| Formula | Space group | System | Method | Remark | ΔE_f [eV] |
|---|---|---|---|---|---|
| triclinic K2B2Se7 | P-1, No. 2 | neutral selenium vacancy defect (Vac_{Se}) (site 3 of 4), 44-atom supercell, referenced to the pure elements | PET-OMat-S (machine-learned potential) | - | 0.63 |
| triclinic Ta3Nb2TiC6 | P1, No. 1 | neutral niobium vacancy defect (Vac_{Nb}) (site 1 of 2), 24-atom supercell, referenced to the pure elements | PBEsol | doubtful: it relaxed to a cell whose proportions differ from the given one's by over 8% | 5.44 |
| orthorhombic Pt2NiCu5 | Pbam, No. 55 | neutral nickel vacancy defect (Vac_{Ni}), 32-atom supercell, referenced to the pure elements | HSE06 | doubtful: it includes the strain energy of another functional's geometry | 0.81 |
| MgHg2Zn2S5 | R3m | neutral S vacancy (site 1 of 5), 30-atom cell, from the pure elements | r2SCAN | - | 2.29 |
| CdGeTeO6 | P312 | neutral O vacancy, 27-atom cell, from the pure elements | BEEF-vdW | doubtful: it includes the strain energy of another functional's geometry | 2.50 |
| monoclinic In2Sb2SeTe5 | Cm, No. 8 | neutral tellurium-on-indium antisite (Te_{In}) (6-fold site), 30-atom supercell, referenced to the pure elements | r2SCAN+D3(BJ) | - | 1.44 |
| tetragonal Pd9AgZn2 | P4/mmm, No. 123 | neutral palladium vacancy defect (Vac_{Pd}) (site 2 of 4), 48-atom supercell, referenced to the pure elements | PBEsol | - | 1.36 |
| tetragonal Mg2ScPd3 | P4/mmm, No. 123 | neutral hydrogen interstitial defect (H_{i}), 24-atom supercell, referenced to the pure elements | HSE06 | doubtful: it includes the strain energy of another functional's geometry | -0.15 |
| hexagonal WMo2C3 | P-62m, No. 189 | neutral molybdenum-on-tungsten antisite (Mo_{W}), 36-atom supercell, referenced to the pure elements | PET-OMAD-S (machine-learned potential) | - | 0.04 |
| PbBi2S4 | R-3m | neutral Bi interstitial, 28-atom cell, from the pure elements | BEEF-vdW | doubtful: it includes the strain energy of another functional's geometry | 3.08 |
| tetragonal Cu2BiInSe4 | I-42m, No. 121 | neutral selenium vacancy defect (Vac_{Se}), 32-atom supercell, referenced to the pure elements | r2SCAN | - | 1.72 |
| Mg6GaAl | P4/mmm | neutral Ga-on-Al antisite, 64-atom cell, from the pure elements | BEEF-vdW | doubtful: it includes the strain energy of another functional's geometry | -0.36 |
| hexagonal SrRh6Ge3Si | P-6m2, No. 187 | neutral carbon interstitial defect (C_{i}), 33-atom supercell, referenced to the pure elements | PBEsol | - | 2.02 |
| Zr3PtNi2Zn3 | P31m | neutral Zn-on-Ni antisite, 27-atom cell, from the pure elements | MACE-MPA-0 (machine-learned potential) | - | 0.53 |
| monoclinic Sc2HfTaC4 | P2/m, No. 10 | neutral scandium vacancy defect (Vac_{Sc}) (site 1 of 2), 32-atom supercell, referenced to the pure elements | AM05 | doubtful: it includes the strain energy of another functional's geometry | 8.33 |
| trigonal CaY2Te3 | P-3m1, No. 164 | neutral tellurium vacancy defect (Vac_{Te}) (next to 6 Y), 24-atom supercell, referenced to the pure elements | r2SCAN | doubtful | 3.92 |
| RhAl6Ge2 | P31m | neutral Rh-on-Ge antisite, 54-atom cell, from the pure elements | OFR2 | doubtful: it includes the strain energy of another functional's geometry | -2.27 |
| monoclinic CdZn7S7Se | Pm, No. 6 | neutral sulfur vacancy defect (Vac_{S}) (site 4 of 7), 32-atom supercell, referenced to the pure elements | MACE-MPA-0+D3(BJ) (machine-learned potential) | - | 3.97 |
| monoclinic La2PdZn | P21/m, No. 11 | neutral palladium vacancy defect (Vac_{Pd}), 32-atom supercell, referenced to the pure elements | PBEsol | - | 2.22 |
| monoclinic CdZn3S3Se | Cm, No. 8 | neutral oxygen interstitial defect (O_{i}), 32-atom supercell, referenced to the pure elements | r2SCAN+D3(BJ)-ATM | - | 0.15 |
| monoclinic K2CdAsH | P21/m, No. 11 | neutral oxygen interstitial defect (O_{i}), 30-atom supercell, referenced to the pure elements | MACE-MPA-0 (machine-learned potential) | - | -3.68 |
| monoclinic LaIn2BiSe4 | P2/m, No. 10 | neutral indium vacancy defect (Vac_{In}) (site 2 of 2), 32-atom supercell, referenced to the pure elements | r2SCAN+SOC | doubtful: it includes the strain energy of another functional's geometry | 0.49 |
| orthorhombic Ga2Al2AsSb3 | Pmm2, No. 25 | neutral arsenic-on-gallium antisite (As_{Ga}) (next to 2 As and 2 Sb), 32-atom supercell, referenced to the pure elements | r2SCAN+SOC | doubtful: it includes the strain energy of another functional's geometry | 1.57 |
| Ta3WCo8 | P3m1 | neutral Ta vacancy (next to 12 Co, 3 Ta and 1 W), 36-atom cell, from the pure elements | rev-vdW-DF2 | doubtful: it includes the strain energy of another functional's geometry | 2.85 |
| monoclinic YInAlN3 | P21, No. 4 | neutral aluminum vacancy defect (Vac_{Al}), 36-atom supercell, referenced to the pure elements | PBEsol | - | 9.55 |
| tetragonal ScTi2Al4 | I4/mmm, No. 139 | neutral titanium-on-scandium antisite (Ti_{Sc}), 28-atom supercell, referenced to the pure elements | r2SCAN | - | 0.73 |
| rhombohedral Y8Ge3PS4 | R-3m, No. 166 | neutral germanium self-interstitial (Ge_{i}), 32-atom supercell, referenced to the pure elements | TM | doubtful: it includes the strain energy of another functional's geometry | 1.74 |
| Cd3ZnSe2Te2 | Pmm2 | neutral Cd-on-Zn antisite, 32-atom cell, from the pure elements | r2SCAN+SOC | doubtful: it includes the strain energy of another functional's geometry | -0.04 |
| Pd2Ni2GeSi | P4mm | neutral Si-on-Pd antisite (next to 4 Ge, 4 Ni, 4 Pd and 1 Si), 24-atom cell, from the pure elements | PET-MAD-S 1.6 (machine-learned potential) | - | 2.34 |
| orthorhombic La4Pt3Zn | Pmm2, No. 25 | neutral platinum vacancy defect (Vac_{Pt}) (site 3 of 3), 32-atom supercell, referenced to the pure elements | PET-OMat-S (machine-learned potential) | - | 2.75 |
| Ba2In7Al | P-4m2 | neutral H interstitial, 40-atom cell, from the pure elements | MS-PBEl | doubtful: it includes the strain energy of another functional's geometry | 0.40 |
| monoclinic CdGa4Bi4S | Cm, No. 8 | neutral lithium interstitial defect (Li_{i}), 30-atom supercell, referenced to the pure elements | SOGGA | doubtful: it includes the strain energy of another functional's geometry | -0.66 |